Calculated properties

anisotropic Eliashberg theory in r2SCAN predicts that tetragonal Nb-Ga compound Nb3Ga2 (#127) has a superconducting temperature by anisotropic Eliashberg theory in r2SCAN, with any correction for spin-orbit coupling of 0.0 K.

the Boltzmann equation for a metal (on r2SCAN's electron-phonon coupling, with PBEsol's spin-orbit correction) predicts that hexagonal ScTe (scandium telluride) (#194) has a mean free path of electrons at 300 K in r2SCAN, with any correction for spin-orbit coupling of 4.2 nm, a phonon-limited resistivity at 300 K in r2SCAN, with any correction for spin-orbit coupling of 85.53 μΩ cm, a resistivity at 300 K of a square wire 8 nm wide in r2SCAN, with any correction for spin-orbit coupling of 95.2 μΩ cm, a Drude lifetime of the electrons at 300 K of 11.6 fs, a ratio of the highest to the lowest resistivity by direction in r2SCAN, with any correction for spin-orbit coupling of 2.07 and a phonon-limited resistivity at 300 K along the best direction in r2SCAN, with any correction for spin-orbit coupling of 70.78 μΩ cm.